Relaxed structures from a DFT study of As substituting for Si at the Σ9 (221)[1-10] symmetric tilt grain boundary in diamond-cubic Si

They can include metastable forms and reference structures, such as a clean host or a free molecule. Learned potentials proposed many of the starting structures, and made any amorphous part.

A periodic cell (AsSi203, charge +1), relaxed in r2SCAN:
204
Lattice="11.549 0 0 0 11.549 0 0 0 31.0026" pbc="T T T"
Si 2.887 6.932 0.261
Si 6.736 6.932 0.261
Si 10.586 6.932 0.261
Si 0.962 5.62 0.679
Si 4.811 5.62 0.679
Si 8.661 5.62 0.679
Si 0.962 10.047 1.241
Si 4.811 10.047 1.241
Si 8.661 10.047 1.241
Si 2.886 8.788 1.649
Si 6.736 8.788 1.649
Si 10.586 8.788 1.649
Si 2.886 1.531 2.093
Si 6.736 1.531 2.093
Si 10.586 1.531 2.093
Si 0.962 0.327 2.695
Si 4.811 0.327 2.696
Si 8.661 0.327 2.696
Si 0.962 4.833 2.903
Si 4.811 4.833 2.903
Si 8.661 4.833 2.903
Si 2.886 3.541 3.326
Si 6.736 3.54 3.326
Si 10.586 3.541 3.326
Si 2.887 8.043 3.891
Si 6.736 8.043 3.89
Si 10.586 8.043 3.891
Si 0.962 6.741 4.308
Si 4.812 6.74 4.307
Si 8.661 6.74 4.307
Si 0.962 11.216 4.914
Si 4.811 11.216 4.914
Si 8.661 11.216 4.914
Si 2.886 9.935 5.299
Si 6.736 9.935 5.299
Si 10.586 9.935 5.299
Si 2.887 2.886 5.629
Si 6.736 2.886 5.629
Si 10.586 2.887 5.629
Si 0.962 1.633 6.188
Si 4.811 1.633 6.189
Si 8.661 1.633 6.189
Si 0.962 6.088 6.583
Si 4.813 6.087 6.582
Si 8.661 6.087 6.582
Si 2.887 4.791 7.018
Si 6.737 4.788 7.021
Si 10.586 4.791 7.019
Si 2.888 9.302 7.544
Si 6.737 9.303 7.544
Si 10.586 9.302 7.544
Si 0.962 8.022 7.942
Si 4.812 8.02 7.941
Si 8.661 8.02 7.941
Si 0.962 0.984 8.468
Si 4.812 0.984 8.469
Si 8.661 0.984 8.469
Si 2.887 11.236 8.902
Si 6.736 11.235 8.904
Si 10.586 11.236 8.901
Si 2.888 4.143 9.299
Si 6.737 4.139 9.302
Si 10.586 4.143 9.299
Si 0.963 2.889 9.855
Si 4.81 2.886 9.862
Si 8.665 2.886 9.861
Si 0.962 7.383 10.187
Si 4.813 7.387 10.184
Si 8.66 7.387 10.184
Si 2.889 6.107 10.576
Si 6.737 6.105 10.575
Si 10.585 6.108 10.576
Si 2.894 10.579 11.176
Si 6.737 10.585 11.179
Si 10.579 10.579 11.175
Si 0.962 9.288 11.585
Si 4.816 9.276 11.595
Si 8.657 9.276 11.595
Si 0.962 2.243 12.161
Si 4.812 2.237 12.168
Si 8.661 2.237 12.168
Si 2.88 0.94 12.574
Si 6.737 0.94 12.589
Si 10.593 0.94 12.574
Si 2.885 5.449 12.794
Si 6.737 5.447 12.793
Si 10.59 5.45 12.794
Si 0.963 4.245 13.404
Si 4.812 4.246 13.405
Si 8.664 4.246 13.404
Si 0.961 8.485 13.806
Si 4.818 8.533 13.835
Si 8.654 8.533 13.835
Si 2.903 7.27 14.269
Si 6.736 7.267 14.26
Si 10.569 7.27 14.27
Si 2.94 0.189 14.813
Si 6.738 0.163 14.814
Si 10.536 0.187 14.813
As 0.963 10.386 15.237
Si 4.827 10.37 15.245
Si 8.649 10.37 15.245
Si 0.962 4.617 15.759
Si 4.814 4.614 15.76
Si 8.659 4.614 15.76
Si 2.888 5.921 16.19
Si 6.737 5.927 16.187
Si 10.585 5.921 16.191
Si 6.736 1.495 16.744
Si 2.883 1.508 16.756
Si 10.59 1.507 16.756
Si 0.962 2.771 17.158
Si 4.817 2.762 17.153
Si 8.655 2.762 17.153
Si 4.82 10.005 17.601
Si 8.652 10.005 17.601
Si 0.961 10.04 17.672
Si 2.91 11.228 18.207
Si 6.736 11.223 18.207
Si 10.561 11.229 18.207
Si 2.895 6.708 18.411
Si 6.737 6.709 18.411
Si 10.578 6.708 18.411
Si 0.962 7.985 18.834
Si 4.815 8.002 18.844
Si 8.658 8.002 18.844
Si 0.962 3.504 19.403
Si 4.812 3.499 19.398
Si 8.663 3.499 19.398
Si 2.889 4.803 19.82
Si 6.737 4.802 19.816
Si 10.585 4.804 19.82
Si 2.887 0.332 20.432
Si 6.737 0.328 20.427
Si 10.587 0.331 20.432
Si 0.963 1.614 20.812
Si 4.814 1.612 20.812
Si 8.66 1.612 20.812
Si 0.962 8.666 21.139
Si 4.813 8.66 21.143
Si 8.659 8.659 21.143
Si 2.889 9.913 21.703
Si 6.736 9.915 21.705
Si 10.584 9.913 21.703
Si 2.888 5.458 22.093
Si 6.736 5.456 22.091
Si 10.585 5.458 22.093
Si 0.962 6.754 22.525
Si 4.813 6.754 22.53
Si 8.66 6.754 22.531
Si 0.962 2.244 23.058
Si 4.811 2.244 23.058
Si 8.662 2.244 23.058
Si 2.886 3.527 23.454
Si 6.736 3.526 23.454
Si 10.586 3.527 23.455
Si 2.886 10.565 23.983
Si 6.736 10.565 23.983
Si 10.586 10.565 23.983
Si 0.962 0.312 24.419
Si 4.811 0.312 24.419
Si 8.661 0.312 24.419
Si 0.962 7.407 24.806
Si 4.812 7.405 24.81
Si 8.66 7.405 24.81
Si 2.887 8.659 25.369
Si 6.736 8.659 25.371
Si 10.585 8.659 25.369
Si 2.886 4.16 25.699
Si 6.736 4.159 25.699
Si 10.586 4.16 25.699
Si 0.962 5.441 26.083
Si 4.811 5.44 26.085
Si 8.661 5.44 26.085
Si 0.961 0.966 26.693
Si 4.811 0.966 26.693
Si 8.661 0.966 26.693
Si 2.886 2.269 27.109
Si 6.736 2.268 27.109
Si 10.586 2.269 27.109
Si 2.886 9.314 27.672
Si 6.736 9.314 27.673
Si 10.586 9.314 27.672
Si 0.962 10.606 28.096
Si 4.811 10.606 28.096
Si 8.661 10.606 28.096
Si 0.962 6.101 28.302
Si 4.811 6.1 28.303
Si 8.661 6.101 28.303
Si 2.887 7.305 28.906
Si 6.736 7.305 28.906
Si 10.586 7.305 28.906
Si 2.886 3.014 29.35
Si 6.736 3.013 29.351
Si 10.586 3.014 29.351
Si 0.961 4.273 29.758
Si 4.811 4.272 29.759
Si 8.661 4.272 29.759
Si 0.962 11.393 30.32
Si 4.811 11.394 30.32
Si 8.661 11.394 30.32
Si 2.886 1.157 30.738
Si 6.736 1.157 30.738
Si 10.586 1.157 30.738
